PW91 run on MnWCoNi (Fmmm) (remark: doubtful: it includes the strain energy of another functional's geometry) finished: Mn2CoNi–W2CoNi mixing energy (Pmmm endmembers as reference) = -40.69 meV/atom